Calculated properties

crystal; symmetry; system; measured; theory; remark; result
Sn5SiGe6; P31m, trigonal; -; -; PET-OMAD-S (machine-learned potential); -; volume 27.1 Å³/atom
HfFePb; P-62m; -; -; DFT-PBE; -; "density of states within about 0.4 eV of the Fermi level 0.844 states/eV per atom; spin polarisation near the Fermi level -10.66 %; largest spin moment on one atom 1.642 μB"
SnPbGe2Se4; Pm, monoclinic; -; -; rVV10; -; "mean distance from Sn to its 3 nearest neighbours 2.827 Å; mean distance from Pb to its 3 nearest neighbours 2.943 Å"
AlSb2BiTe5; P3m1, trigonal; neutral Te_Bi, 36-atom supercell, referenced to the pure elements; -; SevenNet-l3i5 (machine-learned potential); doubtful: it includes the strain energy of another functional's geometry; defect formation energy 0.26 eV
ordered Sn0.2Si0.8C; Cm, monoclinic; -; -; DFT-PBEsol; -; "lattice constant a 5.502 Å; lattice constant b 3.177 Å; lattice constant c 13.21 Å; density 4.229 g/cm³; mean distance to the nearest neighbour 1.905 Å; mean distance from Sn to its 4 nearest neighbours 2.085 Å"
FeCoNi; Imm2, orthorhombic; (010) slab, d_slab = 8.8 Å; -; DFT-r2SCAN; doubtful: it includes the strain energy of another functional's geometry; surface energy 2.55 J/m2
InSn; P4/mmm; (110) surface, 9.4 Å film; -; DFT-r2SCAN; -; surface energy 0.46 J/m2
Cd5HgS3Te3; P3m1, trigonal; I_Te (site 2 of 3), site fraction 1/9; -; DFT-PBEsol; -; "lattice constant a 4.368 Å; mean distance from the doped site to its 4 nearest neighbours 3.018 Å; change in volume per atom 1.090 %"
MgO; -; (001) thin film, ~8 Å thick; -; DFT-PBE; -; calculated band gap 3.68 eV
ordered In0.5Ga0.5Se0.75Te0.25; P3m1, trigonal; Sb_Te, site fraction 1/4; -; PET-OMat-S+D3(BJ) (machine-learned potential); -; substitution energy 1.08 eV
InAg3O2; R-3m, rhombohedral; Ni_In, site fraction 1/4; -; DFT-PBE; -; substitution energy 0.62 eV
KGaF4; I-4m2, tetragonal; (100) slab, d_slab = 3.7 Å; -; DFT-PBEsol; -; electron affinity 3.48 eV
ZrSn3O8; I-42m, tetragonal; -; -; rigid-ion Morse (force field); -; highest zone-centre vibration of the computed cell 845.5 cm⁻¹
Ni3Al5; C2/m, monoclinic; neutral V_Ni (site 1 of 2), aluminum-rich, 32 atoms/cell; -; DFT-PBEsol; -; defect formation energy 1.07 eV
zinc-blende AlP; F-43m; (110) surface, 11.6 Å film; -; DFT-r2SCAN; -; ionization energy 5.97 eV
HfPt2Se3S2Te; Cm, monoclinic; -; -; optB88-vdW; -; energy of formation -0.73 eV/atom
rh-In2O3; -; (0001) slab, d_slab = 12.1 Å; In2O3 (Ia-3): electron affinity 4.45 eV; PBEsol+D3(BJ); -; electron affinity 5.09 eV
AlGaN2; Pca21; (100) surface, 8.2 Å film; -; HSE06@PBE; -; calculated band gap 3.23 eV
briartite (Cu2FeGeS4); -; Al_Ge, site fraction 1/4; -; DFT (LDA); not the ground state; "density of states within about 0.4 eV of the Fermi level 0.417 states/eV per atom; spin polarisation near the Fermi level -38.33 %; net spin moment of the cell 16.09 μB; largest spin moment on one atom 3.082 μB"
Pd4S; P-42_1c, tetragonal; (100) slab, d_slab = 7.7 Å; -; DFT-r2SCAN; -; work function 4.95 eV
rutile TiO2; -; (100) slab, d_slab = 6.9 Å; bulk TiO2 (rutile, P42/mnm): band gap 3.0 eV; HSEsol; -; calculated band gap 3.71 eV
ordered Sn0.0625Ge0.0625Si0.875; Amm2, orthorhombic; -; -; PET-MAD-S 1.6 (machine-learned potential); -; volume 21.1 Å³/atom
Si2CGe; P3m1, trigonal; (11-20) slab, d_slab = 5.2 Å; -; DFT-r2SCAN; -; density of states within about 0.2 eV of the Fermi level 0.377 states/eV per atom
SnSi2Ge3; I-4m2, tetragonal; -; -; GLLB-SC; -; calculated band gap 0.49 eV